Simulation summary

r2SCAN meta-GGA gives MnCu6Zn2 (C2/m) a partial DOS of Mn 3d states at EF per eV and Mn atom of 0.40, a partial DOS of Cu 3d states at EF per eV and Cu atom of 0.084 and a partial DOS of Zn 3d states at EF per eV and Zn atom of 0.007. r2SCAN meta-GGA gives Ca₂Ir₁₂Si₇ (#174) a Re εr at 633 nm wavelength of 3.8 and an imaginary permittivity ε″ at 633 nm of 21. r2SCAN meta-GGA gives K2Na3InO4 (Pnnm) an occupation n_3p per K atom of 6.0, a K 3p-band center vs. VBM (occupied states) of -12.70 eV, an occupation n_5s per In atom of 0.8, an In 5s-band center vs. VBM (occupied states) of -5.25 eV, an occupation n_5p per In atom of 0.9 and an In 5p-band center vs. VBM (occupied states) of -1.64 eV. r2SCAN+rVV10 gives FrK₂Ag₃P₂ (#166) a principal component of the electric field gradient at the francium site of -9.90 ×10²¹ V/m², a Fr quadrupolar asymmetry parameter ηQ of 0.00, a principal component of the electric field gradient at the potassium site of 0.40 ×10²¹ V/m², a K quadrupolar asymmetry parameter ηQ of 0.00, a modulus of the potassium nuclear quadrupole coupling e²Qq/h of 0.577 MHz and a highest nuclear quadrupole resonance frequency of potassium of 0.289 MHz. r2SCAN meta-GGA gives Ba2Pt5Au12 (R-3m) a theoretical E_gap of 0.00 eV. r2SCAN meta-GGA predicts that V₂Fe₃Pt₄ (#12) has a product of resistivity and electron mean free path along the least favourable axis of 19.6 ×10⁻¹⁶ Ω m² and a spin polarization P of the electric current of 10 %. r2SCAN+rVV10 predicts that SrScInCl₆ (#163) has a principal component of the electric field gradient at the strontium site of 3.21 ×10²¹ V/m², a Sr quadrupolar asymmetry parameter ηQ of 0.00, a modulus of the strontium nuclear quadrupole coupling e²Qq/h of 23.7 MHz, a highest nuclear quadrupole resonance frequency of strontium of 3.95 MHz, a principal component of the electric field gradient at the scandium site of -0.054 ×10²¹ V/m² and a Sc quadrupolar asymmetry parameter ηQ of 0.00. r2SCAN meta-GGA predicts that Zr₂Nb₂Au (#139) has a modulus of rigidity (G) of 44.2 GPa, a modulus of elasticity in tension of 120 GPa, a negative ratio of transverse to axial strain of 0.36, a volumetric mass density of 9.59 g/cm³, a bulk modulus of elasticity of 142 GPa and an AU of 0.14. r2SCAN meta-GGA gives Li3Ag(NO3)4 (R32) an occupation n_4d per Ag atom of 9.9, an Ag 4d-band center vs. VBM (occupied states) of -1.00 eV, an occupation n_2p per N atom of 1.8, a N 2p-band center vs. VBM (occupied states) of -8.44 eV, an occupation n_2p per O atom of 4.5 and an O 2p-band center vs. VBM (occupied states) of -3.87 eV. r2SCAN shifted to the HSE06 gap predicts that CuZn₂SeO₆ (#15) has a RI (long-wavelength limit) of 1.99, an optical dielectric constant of 3.98, a 589 nm refractive index of 2.05, a long-wavelength birefringence of 0.107, a birefringence Δn at 589 nm of 0.125 and a constringence of 22. r2SCAN meta-GGA gives TlSe-type KInS₂ a modulus of the indium nuclear quadrupole coupling e²Qq/h of 120 MHz, a highest nuclear quadrupole resonance frequency of indium of 20.1 MHz, a principal component of the electric field gradient at the sulfur site of -9.94 ×10²¹ V/m², a S quadrupolar asymmetry parameter ηQ of 0.54, a modulus of the sulfur nuclear quadrupole coupling e²Qq/h of 16.7 MHz and a highest nuclear quadrupole resonance frequency of sulfur of 8.73 MHz. r2SCAN meta-GGA gives Sr₂RhAg (#38) a mean atomic volume of 28.1 A^3/atom. r2SCAN+U gives LiAcNpO₅ (#15) a formation enthalpy of -3.14 eV/atom. r2SCAN meta-GGA predicts that Fe3Ge (Pm-3n) has a D(EF) of 0.33 per eV per atom. r2SCAN meta-GGA gives SrAlGe (#194) a volume-normalized absorption cross section of a small nanosphere in water (400–700 nm) of 13 μm²/μm³ and a volume-normalized absorption cross section of a small nanosphere in water (700–1350 nm) of 7.7 μm²/μm³. HSE06 hybrid DFT predicts that CsPbVBr6 (C2) has a theoretical smallest direct gap of 2.21 eV and a theoretical band gap with SOC of 2.16 eV. r2SCAN+U predicts that CsRb2NpF8 (I-4m2) has a formation enthalpy of -3.34 eV/atom. r2SCAN meta-GGA gives AuTiS₂ (#194) an electron effective mass m* of 1.60 m_e. r2SCAN+rVV10 gives C₁₀H₁₄Cl₂N₄O₇P₂ (#15) an occupation n_2p per C atom of 2.6, a C 2p-band center vs. VBM (occupied states) of -5.62 eV, an occupation n_1s per H atom of 0.5, a H 1s-band center vs. VBM (occupied states) of -7.17 eV, an occupation n_3p per P atom of 1.1 and a P 3p-band center vs. VBM (occupied states) of -6.07 eV. r2SCAN meta-GGA predicts that YSb₃O₉ (#63) has an effective mass of holes in the b direction of 1.3 m_e and an a-axis hole effective mass of 1.5 m_e. r2SCAN+rVV10 predicts that K₂YUS₄ (#10) has a mean atomic volume of 26.1 A^3/atom. r2SCAN shifted to the HSE06 gap with spin–orbit coupling predicts that KLiTeCl₆ (#149) has a RI (long-wavelength limit) of 1.96, an optical dielectric constant of 3.85, a 589 nm refractive index of 2.07, a long-wavelength birefringence of 0.028, a birefringence Δn at 589 nm of 0.036 and a constringence of 11. r2SCAN+rVV10 predicts that C24H28LiN8S4Sm (I-4) has a principal component of the electric field gradient at the lithium site of -0.052 ×10²¹ V/m², a Li quadrupolar asymmetry parameter ηQ of 0.00, a modulus of the lithium nuclear quadrupole coupling e²Qq/h of 0.050 MHz, a highest nuclear quadrupole resonance frequency of lithium of 0.025 MHz, a principal component of the electric field gradient at the sulfur site of 19.0 ×10²¹ V/m² and a S quadrupolar asymmetry parameter ηQ of 0.41. r2SCAN+U shifted to the HSE06 gap gives Mn₃TiO₆ (#1) a RI (long-wavelength limit) of 2.58, an optical dielectric constant of 6.64, a 589 nm refractive index of 2.86, a long-wavelength birefringence of 0.199, a birefringence Δn at 589 nm of 0.464 and a lowest photon energy with direct absorption coefficient α_dir ≥ 1 μm⁻¹ of 1.58 eV.